Computed values

[r2SCAN ΔSCF on r2SCAN+rVV10 geometries] adsorbate-free hexagonal La2O3(0001), Si atom (in SiH3; bonded to 3 H, and to 2 La of the surface) of reacted Si2H6 (split into SiH3 (on O) and SiH3 (on La)), adsorption density 0.83 nm⁻² (remark: not checked against measurements; other products may be lower): initial-state part of the Si 2p3/2 shift (relative to Si bonded to 3 H and Si in gaseous Si2H6) = -1.23 eV